Q: What does r²SCAN+D4 give for carbon dioxide phase III?
A: The structural energy difference relative to the Pnma form is -3.93 meV atom⁻¹.